Simulation summary

| compound | space group | functional | result |
|---|---|---|---|
| KHg2F7 | Cmmm | r²SCAN | size of the Hg NMR quadrupolar coupling C_Q 105 MHz; highest NQR transition frequency for Hg 54.0 MHz |
| Sr3Ir4Ga4 | I-43m | r²SCAN | size of the Ir NMR quadrupolar coupling C_Q 317 MHz; highest NQR transition frequency for Ir 158 MHz |
| Mg2IrGe | P6_3/mmc | r²SCAN | size of the Ir NMR quadrupolar coupling C_Q 140 MHz; highest NQR transition frequency for Ir 69.9 MHz |
| Nb2VIr | Ama2 | r²SCAN | size of the Ir NMR quadrupolar coupling C_Q 44.4 MHz; highest NQR transition frequency for Ir 23.3 MHz |
| NbRu2Ir | P4/mmm | r²SCAN | size of the Ru NMR quadrupolar coupling C_Q 12.5 MHz; highest NQR transition frequency for Ru 3.33 MHz; V_zz(Ir) -4.01 ×10²¹ V/m²; EFG asymmetry (Ir) 0.00; size of the Ir NMR quadrupolar coupling C_Q 79.1 MHz; highest NQR transition frequency for Ir 39.6 MHz |
| Y8CoIr2 | C2/m | r²SCAN | size of the Ir NMR quadrupolar coupling C_Q 255 MHz; highest NQR transition frequency for Ir 131 MHz |
| SrAu2Se2 | I41/amd | r2SCAN+rVV10 | size of the Au NMR quadrupolar coupling C_Q 557 MHz; highest NQR transition frequency for Au 283 MHz |
| Ba2SrIr | Cmcm | r2SCAN+rVV10 | size of the Sr NMR quadrupolar coupling C_Q 43.2 MHz; highest NQR transition frequency for Sr 7.13 MHz; V_zz(Ir) -2.35 ×10²¹ V/m²; EFG asymmetry (Ir) 0.84; size of the Ir NMR quadrupolar coupling C_Q 46.3 MHz; highest NQR transition frequency for Ir 25.8 MHz |
| ScIrCuSi2 | I-4m2 | r²SCAN | size of the Ir NMR quadrupolar coupling C_Q 206 MHz; highest NQR transition frequency for Ir 103 MHz |
| ScHf2Ir3 | P4/mmm | r²SCAN | size of the Hf NMR quadrupolar coupling C_Q 200 MHz; highest NQR transition frequency for Hf 42.8 MHz |
| Ba8RhPt2Au | P2/m | r²SCAN | size of the Au NMR quadrupolar coupling C_Q 169 MHz; highest NQR transition frequency for Au 85.4 MHz |
| K2Au(HF2)F4 | P-1 | r²SCAN | size of the Au NMR quadrupolar coupling C_Q 300 MHz; highest NQR transition frequency for Au 151 MHz; V_zz(H) 0.67 ×10²¹ V/m²; size of the H NMR quadrupolar coupling C_Q 0.046 MHz |
| Na2Au | I4/mcm | r²SCAN | size of the Au NMR quadrupolar coupling C_Q 405 MHz; highest NQR transition frequency for Au 203 MHz |
| ScPd14Au | P4/mmm | r²SCAN | size of the Au NMR quadrupolar coupling C_Q 32.1 MHz; highest NQR transition frequency for Au 16.1 MHz |
| Sr6NiIn2 | P2_1/c | r²SCAN | size of the In NMR quadrupolar coupling C_Q 151 MHz; highest NQR transition frequency for In 23.3 MHz |
| La4PdAg | P4/mcc | r²SCAN | size of the Pd NMR quadrupolar coupling C_Q 43.9 MHz; highest NQR transition frequency for Pd 13.2 MHz; V_zz(Ag) -1.24 ×10²¹ V/m²; EFG asymmetry (Ag) 0.00 |